First-principles data

## Ca5Y3S8 (R-3m, rhombohedral)
r2SCAN meta-GGA results
EFG Vzz (Y): 0.09 ×10²¹ V/m²
asymmetry parameter η of the Y EFG tensor: 0.90

## Sr2NiRuZn6 (R-3m, rhombohedral)
r2SCAN meta-GGA results
EFG Vzz (Zn): -10.7 ×10²¹ V/m²
asymmetry parameter η of the Zn EFG tensor: 0.12
magnitude of the Zn quadrupole coupling constant: 31.5 MHz
highest-frequency Zn NQR line: 9.43 MHz

## RbLu(NH2)4 (C2/c, monoclinic)
r2SCAN meta-GGA results
EFG Vzz (Rb): 5.29 ×10²¹ V/m²
asymmetry parameter η of the Rb EFG tensor: 0.33
magnitude of the Rb quadrupole coupling constant: 17.1 MHz
highest-frequency Rb NQR line: 8.69 MHz
EFG Vzz (Lu): -5.14 ×10²¹ V/m²
asymmetry parameter η of the Lu EFG tensor: 0.88

## Cs2Ag2PbF6 (C2/m, monoclinic)
r2SCAN meta-GGA results
EFG Vzz (Pb): -10.1 ×10²¹ V/m²
asymmetry parameter η of the Pb EFG tensor: 0.82

## RbCdCl3 (rubidium cadmium trichloride) (Pnma, orthorhombic)
r²SCAN+rVV10 results
EFG Vzz (Rb): -2.54 ×10²¹ V/m²
asymmetry parameter η of the Rb EFG tensor: 0.73
magnitude of the Rb quadrupole coupling constant: 8.19 MHz
highest-frequency Rb NQR line: 4.44 MHz
EFG Vzz (Cd): -5.18 ×10²¹ V/m²
asymmetry parameter η of the Cd EFG tensor: 0.87

## V6WAl2 (P-31m, trigonal)
r2SCAN meta-GGA results
EFG Vzz (V): 2.66 ×10²¹ V/m²
asymmetry parameter η of the V EFG tensor: 0.59
magnitude of the V quadrupole coupling constant: 3.35 MHz
highest-frequency V NQR line: 0.692 MHz
EFG Vzz (W): -1.41 ×10²¹ V/m²
asymmetry parameter η of the W EFG tensor: 0.00

## Ti4NbIr5 (P4/mmm, tetragonal)
r2SCAN meta-GGA results
EFG Vzz (Nb): -1.07 ×10²¹ V/m²
asymmetry parameter η of the Nb EFG tensor: 0.00
magnitude of the Nb quadrupole coupling constant: 8.27 MHz
highest-frequency Nb NQR line: 1.38 MHz

## Y2CoRuZn (Imm2)
r2SCAN meta-GGA results
EFG Vzz (Ru): 8.18 ×10²¹ V/m²
asymmetry parameter η of the Ru EFG tensor: 0.48
magnitude of the Ru quadrupole coupling constant: 91.0 MHz
highest-frequency Ru NQR line: 26.2 MHz
EFG Vzz (Zn): 7.87 ×10²¹ V/m²
asymmetry parameter η of the Zn EFG tensor: 0.68